We ran PET-OMat-S (machine-learned potential) on ordered Ba₀.₅Sr₀.₅Mn₂O₃ (space group C2/m) (remark: doubtful: it relaxed to a cell whose proportions differ from the given one's by over 8%) and found that its V/N is 15.4 Å³ per atom.
Experiment gives As2Se3 (phase not stated) a formation enthalpy of -103 kJ/mol (single crystal, 298.15 K, uncertainty 21 kJ/mol, direct synthesis calorimetry). When As2Se3 (space group P-3m1) is calculated with r2SCAN+D3(BJ), the ΔE_f is -0.10 eV/atom.
We ran DFT-LDA on CuPt-ordered InAs₀.₅Sb₀.₅ and found that its near-Fermi-level density of states (DOS, window half-width ≈ 0.2 eV) is 0.047 states/eV per atom.
When TiFe₂Ga (space group P4/mmm) is calculated with rVV10, the elastic constant C12 is 107.8 GPa, the elastic constant C13 is 144.2 GPa, the elastic constant C33 is 234.0 GPa, the elastic constant C44 is 111.7 GPa, the maximum local spin moment is 0.571 μB and the magneto-crystalline anisotropy energy per atom (positive values indicate an easy axis) is -0.003 meV atom⁻¹.